r2SCAN + one-dimensional multiphonon theory with HSE06 coupling predicts that a vacant silicon site next to interstitial hydrogen in 4H-carborundum (Si_k site, net magnetic moment 1 μB when the charge is -2 and 0 μB when it is -3) (remark: the carrier changes its orbital on the way; such values missed their lab check badly, and real capture can be far faster) has a direct multiphonon capture cross-section at 300 K (electron capture at charge -2) of 1.4e-19 cm².
r2SCAN + one-dimensional multiphonon theory with HSE06 coupling predicts that Ta on Al's site in alpha-Al2O3 (space group R-3c) (net spin 1 μB at charge -3 and 0 μB at charge -4, in a metastable form at charge -3) (remark: one charge is never the lowest (negative U); an unsure charge correction; other routes probably dominate; the repulsion is overstated; such values missed their lab check badly, and real capture can be far faster) has a direct multiphonon capture cross-section at 300 K (electron capture at charge -3) of 2.7e-23 cm².
DD-r2SCAN + one-dimensional multiphonon theory with HSE06 coupling predicts that a nitrogen dopant on an oxygen site in polar orthorhombic hafnium(IV) oxide (space group Pca21) (at the O site with 3 Hf neighbors (average distance 2.10 Å), spin moment 1 μB in the 0 charge state and 0 μB in the -1 charge state, with the -1 charge state in a metastable structure) (remark: other routes probably dominate; such values missed their lab check badly, and real capture can be far faster) has a direct multiphonon capture cross-section at 300 K (hole capture at charge -1) of 7.8e-19 cm².
HISS + one-dimensional multiphonon theory with HSE06 coupling gives a carbon dopant on a silicon site next to a titanium dopant on a silicon site in β-trisilicon tetranitride (M_tot = 0 μ_B at q = -2, M_tot = 1 μ_B at q = -3, metastable state at q = -3) (remark: the spin is unsure; the repulsion is overstated; such values missed their lab check badly, and real capture can be far faster) a direct multiphonon capture cross-section at 300 K (electron capture at charge -2) of 3.5e-21 cm².
HISS + one-dimensional multiphonon theory with HSE06 coupling predicts that a sulfur dopant on an oxygen site in hafnium zirconate (space group Pc) (at an O site coordinated by 1 Hf and 2 Zr (mean distance 2.11 Å), magnetic moment 0 μB in charge state 0 and 1 μB in charge state -1, metastable configuration in charge state 0) (remark: from an extrapolated curve; near or past the s-wave limit, so it only shows fast capture; such values missed their lab check badly, and real capture can be far faster) has a direct multiphonon capture cross-section at 300 K (electron capture at charge 0) of 2.6e-14 cm².
HSE06 + one-dimensional multiphonon theory gives a substitutional gallium impurity next to a substitutional indium impurity in elemental silicon (net spin moment: 1 μB for charge -1, 0 μB for charge -2) (remark: the pair isn't bound at some charges; depends on where the coupling is taken; such values missed their lab check badly, and real capture can be far faster) a direct multiphonon capture cross-section at 300 K (electron capture at charge -1) of 4.2e-19 cm², a direct multiphonon capture cross-section at 150 K (electron capture at charge -1) of 1e-19 cm², a direct multiphonon capture cross-section at 450 K (electron capture at charge -1) of 7.1e-19 cm², a direct multiphonon capture coefficient at 300 K (electron capture at charge -1) of 8.8e-12 cm³/s and an activation energy of the capture cross-section near 300 K (electron capture at charge -1) of 0.04 eV.